ThFe2Ge2 in I4/mmm was studied in r2SCAN, where its largest local moment equals 2.61 Bohr magnetons, its magnetization equals 0.00 T, its absolute spin polarisation at the Fermi level equals 0.00 % and its lowest energy among non-FM spin configurations, referenced to FM equals -11 meV per magnetic atom.